Compound, Space group, Case, Functional, Result
magnesium carbodiimide (MgCN2), "I-42d, tetragonal", -, HSE06, computed bandgap 5.4 eV
HfNTa2, "P4/nmm, tetragonal", "(1 0 0) facet, t_film = 9.8 Å", SOGGA, computed bandgap 0.0 eV
Sr2SnO4, Cmce, "(110) surface, 10.4 Å film", WC, ionization potential 4.9 eV
AlB2-type TaB2, P6/mmm, "Nb substituting for Ta, 1 in 8", PBEsol, electronic density of states near the Fermi level (within about 0.4 eV) 0.309 states/eV per atom
CoAlGe, P4/nmm, "Sn substituting for Ge, 1 in 8", SevenNet-0 (machine-learned potential), energy of substitution 0.4 eV
Pt12W, "Im-3, cubic", "(0 0 1) facet, t_film = 3.7 Å", r2SCAN, surface energy γ 2.1 J m⁻²
LiLuTe2, "R-3m, rhombohedral", -, r2SCAN, atomic volume 28 Å³/atom
Ni4Sb3SnSr2, "P-4m2, tetragonal", "Va_Ni (q = 0) center (site 2 of 3), supercell size: 30 atoms", PBEsol, electronic density of states near the Fermi level (within about 0.4 eV) 0.580 states/eV per atom
Co3Ga, -, "(100) thin film, t ≈ 7 Å, outermost Ga atoms replaced with Al", r2SCAN, net magnetic moment μ 1.3 μB/atom
Ti5Te4, I4/m, -, PBEsol, electronic density of states near the Fermi level (within about 0.4 eV) 0.818 states/eV per atom
Al2CNNb4, "P-3m1, trigonal", "Ti_Nb center (next to 3 C), substituted fraction x = 1/16", r2SCAN, electronic density of states near the Fermi level (within about 0.4 eV) 0.323 states/eV per atom
SrCaTi2N4, P4mm, -, r2SCAN, lattice parameter a 3.839 Å; unit-cell edge length c 7.621 Å